DFT results

Q: What does HSE06 hybrid DFT give for a Si dangling bond (backed by one Ge, one O and one Si) with added Br near the interface of HfO2/SiO2 on Si0.75Ge0.25(001) strained to Si (0.6 Å into the Si0.75Ge0.25 from interface 1, the upper (001) face of Si0.75Ge0.25 against SiO2) (remark: one site in one model; shallow levels aren't counted; a lower structure may be missing)?
A: The stable charge state across the Si0.75Ge0.25 band gap is 0.00 e.

Task: estimate the HSE06 hybrid DFT result for a regular Si-Si bond near the interface of SiO2 on Si0.75Ge0.25(001) strained to Si (1.4 Å into the Si0.75Ge0.25 from interface 1, at a site bonded to 1 O + 3 Si) (remark: one site in one model; shallow levels aren't counted).
Answer: stable charge state across the Si0.75Ge0.25 band gap 0.00 e